[rev-vdW-DF2] SiH₂OH* dissociating to SiH₂* + OH* on Mo/Si-terminated tetragonal MoSi₂ (110): transition-state O–Si bond length for the bond being broken = 2.27 angstrom, magnitude of the imaginary vibrational wavenumber at the saddle point, slab kept rigid = 194 1/cm, net Bader charge on the adsorbate in the activated complex = -0.85 e, ΔZPE‡ (forward) = -0.03 eV